With RPBE, we obtain for the (31-1) monoclinic Ho2Mo2C3 surface (C2/m, no. 12) a RPBE-calculated nitrogen adsorption energy ΔE_N* of -0.95 eV. With r2SCAN meta-GGA, we obtain for monoclinic niobium diarsenide (NbAs2) (C2/m, no. 12) a net magnetic moment μ of 0.00 Bohr magnetons per atom. With r2SCAN meta-GGA, we obtain for tetragonal RuIrP (P4/nmm, no. 129) a volume of 14.1 Å³ per atom. With DFT-LDA, we obtain for AlRh2V3O12 (Cmcm) a net magnetic moment μ of 0.00 Bohr magnetons per atom. With PBE, we obtain for the Pt/Ru(0001) surface (T = 25 °C, p = 100 Pa) (remark: counted from water less hydrogen) a ΔE(O*) of 1.87 eV. With HSE06 hybrid DFT, we obtain for KHo(CO3)2 (C2/c) (remark: 4f levels left out) a computed minimum vertical gap between the valence and conduction bands of 6.28 eV. Calculations on Pt3Ru/Ru(0001) at 250 °C and 100 Pa with PBE yield a lowest second-layer exchange energy of 0.68 eV, an E_act for O + H of 0.64 eV and a cleaning time (log10 of the value in seconds) of -4.72. Calculations on tetragonal LaRh2P2 (P4/nmm, no. 129) with r2SCAN meta-GGA yield a ΔE_f of -1.23 eV/atom. With PBEsol, we obtain for SiC: 4H-SiC with 1 C and 1 N added, and 2 Si removed, structure 6a15bf an energy relative to the starting structure of -0.49 eV. With r2SCAN meta-GGA, we obtain for monoclinic SrPtP (P21/c, no. 14) a volume of 23.2 Å³ per atom. Calculations on the (001) surface of GdNi2B2C (I4/mmm) with learned potential, on a structure that it relaxed and DFT didn't yield a C adsorption energy from a machine-learned potential (structure relaxed with the same potential) of 1.96 eV. Calculations on hexagonal LaCuSn (P-6m2, no. 187) with r2SCAN meta-GGA yield a ΔE_f of -0.63 eV/atom.